Calculated properties

Q: What does HISS give for a (110) surface slab of Al2CrMn (thickness ≈ 10 Å)?
A: The work function is 4.72 eV.

Task: estimate the r2SCAN+SOC result for a CaIrPtSi2(100) slab (space group P4/nmm, No. 129) (t_film = 6.1 Å).
Answer: work function 4.11 eV

Task: estimate the LDA result for an Au4Ba3Cu2(110) slab (space group C2/m, No. 12) (t_film = 8.5 Å).
Answer: work function 2.49 eV

Task: estimate the vdW-DF3-opt2 result for a CaGa2Pt2(100) slab (space group P4/nmm, No. 129) (t_film = 4.1 Å).
Answer: work function 3.95 eV

Q: What does GGA-PBEsol give for a Ga5MoSc2(100) slab (space group I4mm, No. 107) (t_film = 6.1 Å)?
A: The work function is 4.34 eV.

Task: estimate the LDA+SOC result for an As2CrSc(11-20) slab (space group R-3m, No. 166) (t_film = 3.8 Å).
Answer: work function 4.43 eV

Q: What does r²SCAN give for the (110) surface of Zr2AuAg (space group P4mm) (7.4 Å film)?
A: The work function is 4.12 eV.

Task: estimate the r²SCAN result for an AlLa2Si(100) slab (space group P2_1/m, No. 11) (t_film = 11.7 Å).
Answer: work function 3.52 eV

Q: What does r²SCAN give for a (001) film of YRuSn2 (about 11 Å thick (on the ordered crystal's own axes), with In for the outermost Sn)?
A: The work function is 4.03 eV.

Task: estimate the HSE03 result for a CdCuGd(10-10) slab (space group P-62m, No. 189) (t_film = 6.4 Å).
Answer: work function 3.16 eV

Q: What does BEEF-vdW give for an Al5Fe4Ni(110) slab (space group P4/mmm, No. 123) (t_film = 8.1 Å)?
A: The work function is 4.78 eV.

Task: estimate the HSE06 result for a Mn4Nb5W(110) slab (space group P4/mmm, No. 123) (t_film = 4.3 Å).
Answer: work function 4.37 eV

Task: estimate the HISS result for the (11-20) surface of BaPdAs (space group P-6m2) (10.8 Å film).
Answer: work function 3.44 eV

Q: What does mBEEF give for an AgPt2Ru3(010) slab (space group Cm, No. 8) (t_film = 4.1 Å)?
A: The work function is 4.68 eV.

Task: estimate the GGA-PBEsol result for a NiRh5(110) slab (space group P4/mmm, No. 123) (t_film = 3.8 Å).
Answer: work function 5.32 eV

Task: estimate the r²SCAN result for a CaIrSn(100) slab (space group P4/nmm, No. 129) (t_film = 8.8 Å).
Answer: work function 3.43 eV

Q: What does GGA-PBEsol give for an AgCu2(11-20) slab (space group P3_112, No. 151) (t_film = 8.4 Å)?
A: The work function is 4.52 eV.

Task: estimate the HSE06 result for a (0001) surface slab of AgRu2Y4 (film thickness ~8 Å, plane indexed on the ordered lattice).
Answer: work function 2.65 eV

Q: What does MS0 give for a Cl2CuLi4N(100) slab (space group Immm, No. 71) (t_film = 9.0 Å)?
A: The work function is 3.10 eV.

Task: estimate the r²SCAN result for the (110) surface of W2MoGe3Si3 (space group I4mm) (6.9 Å film).
Answer: work function 4.33 eV

Q: What does r2SCAN-L give for the (110) surface of Pd2ZnIn (space group Fm-3m) (11.1 Å film)?
A: The work function is 4.50 eV.

Task: estimate the r²SCAN result for a (111) film of Nb (about 11 Å thick).
Answer: work function 4.22 eV

Task: estimate the r2SCAN+rVV10 result for a 2D slab of NiS3SnTi (space group P2_1/m, No. 11) (3L).
Answer: work function 4.02 eV

Q: What does rev-vdW-DF2 give for a Nb6RhW(100) slab (space group I4/mmm, No. 139) (t_film = 6.8 Å)?
A: The work function is 4.78 eV.